Cd3PbSe3Te (space group Pmm2) (+1.5% biaxial strain in the (010) plane) was studied in r²SCAN (remark: without LO-TO splitting), where its highest phonon wavenumber at q = 0 (without LO–TO splitting) equals 173 cm^-1.
Within HSEsol, PtLa (space group P6_3/mmc) is found to have a calculated VBM–CBM gap of 0.0 eV. Experimentally, PtLa (Cmcm) has a band gap of 0 eV (a metal, no gap).
V2WSiC4 (space group P3m1) was studied in rSCAN, where its density of states within about 0.2 eV of the Fermi energy equals 0.544 states/eV per atom.
Within HSE, AlGa2InAs4 (space group Pmm2) (+1.6% biaxial strain in the (001) plane) is found to have a wavenumber of the lowest-lying optical phonon at the Brillouin zone centre (negative if imaginary) of 59.29 cm^-1.
Within GGA-PBEsol, SnV4N2Se (space group P-6m2) is found to have a wavenumber of the lowest-lying optical phonon at the Brillouin zone centre (negative if imaginary) of 80.61 cm^-1.
Zn3Ni3Pt3Zr2Hf (space group Imm2) was studied in GGA-PBEsol, where its formation energy per atom equals -0.6 eV/atom.
Within PET-MAD-S 1.6+D3(BJ) (machine-learned potential), Sb2S2Se (space group R-3m) (-2.25% biaxial strain in the (0001) plane) is found to have a cell volume per atom of 24 Å³/atom.
Mg2SiTe4 (space group I-42m) was studied in SevenNet-0 (machine-learned potential) (remark: doubtful: it relaxed to a cell whose proportions differ from the given one's by over 8%), where its cell volume per atom equals 34 Å³/atom.
Within PBE0, RbAsH2 (space group Cm) (on the lattice of CsAsH2) is found to have a calculated VBM–CBM gap of 2.8 eV.
Within PET-MAD-S 1.6 (machine-learned potential), BiNaTe2 (space group R3m) is found to have a wavenumber of the lowest-lying optical phonon at the Brillouin zone centre (negative if imaginary) of 60.98 cm^-1.
Au2ReTi3 (space group P4/mmm) was studied in r²SCAN, where its density of states within about 0.2 eV of the Fermi energy equals 0.699 states/eV per atom, its spin polarization near EF equals 15.01 % and its largest single-site spin moment (m_max) equals 0.917 Bohr magnetons.
Within r²SCAN, CdGeAs2 (space group P-4m2) is found to have a formation energy per atom of -0.1 eV/atom. Experiment gives CdGeAs2 (I-42d) a formation enthalpy of -64.8 kJ/mol.
Within r²SCAN, RbAuS (space group Cmcm) (remark: without LO-TO splitting) is found to have a highest phonon wavenumber at q = 0 (without LO–TO splitting) of 324 cm^-1.
Pt3Se4S4 (space group R3) was studied in MACE-MPA-0 (machine-learned potential), where its cell volume per atom equals 20 Å³/atom.
Within GGA-PBEsol, Ba8Si3GeO16 (space group Pm) (remark: doubtful) is found to have a mh* (harmonic average over directions) of 2.704 m₀.
Within GGA-PBEsol, MoW2TaAs4 (space group Pmm2) (on the lattice of TaW2MoP4) is found to have a total EPC strength λ of 0.272 and an electron mean free path λ (300 K) of 8.556 nm.
Within r²SCAN, VZrC (space group P2_1/m) (on the lattice of NbVC) is found to have an avg. NN distance rNN of 2.074 angstrom and a mean distance between the zirconium site and the 3 closest atoms of 2.226 angstrom.
Within r²SCAN, C15 Co2Zr (space group Fd-3m) (+1.6% uniaxial strain along [001], other dimensions held) is found to have a ρph(300 K) in the ab plane of 49.87 μΩ cm, a phonon-limited electrical resistivity ρc at 300 K of 48.67 μΩ cm, a total EPC strength λ of 0.587 and an electron mean free path λ (300 K) of 1.913 nm.
HfZrZnIn (space group I4/mmm) (at 15 GPa) was studied in rMS-RPBEl, where its density of states within about 0.2 eV of the Fermi energy equals 0.732 states/eV per atom.
MnKF2Cl2 (space group P4/mmm) was studied in PBEsol+U, where its density of states within about 0.2 eV of the Fermi energy equals 0.130 states/eV per atom, its spin polarization near EF equals 100 % and its largest single-site spin moment (m_max) equals 4.046 Bohr magnetons.
Si4C3Ge (space group Pmm2) (-1% biaxial strain in the (001) plane) was studied in PET-MAD-S 1.6 (machine-learned potential) (remark: without LO-TO splitting), where its highest phonon wavenumber at q = 0 (without LO–TO splitting) equals 796 cm^-1.
GaInCa6O2 (space group Fm-3m) was studied in r²SCAN, where its D_calc equals 3.398 g/cm^3, its avg. NN distance rNN equals 2.607 angstrom, its lattice constant a equals 9.631 angstrom, its average distance from In to its 12 nearest neighbors equals 3.405 angstrom and its average distance from Ga to its 12 nearest neighbors equals 3.405 angstrom.
La2MgScNi4Ga4 (space group C2/m) was studied in HSE, where its formation energy per atom equals -0.6 eV/atom.
Within r²SCAN+SOC, SnV2 (space group I4/mmm) (at 9 GPa) is found to have a cell volume per atom of 15 Å³/atom.